{"formula": "ScMg2Ag", "sg": "I4/mmm", "xc": "r2SCAN", "bandwidth of hyperbolic dispersion [eV]": 0.00, "mean imaginary part of the interband dielectric function from 800 to 2500 nm": 41}
{"formula": "ordered Cu4Se0.5S2.5", "sg": "F-43m", "xc": "r2SCAN", "absorptive part of the interband relative permittivity at 3 eV": 3.8, "absorptive part of the interband relative permittivity at 5 eV": 10}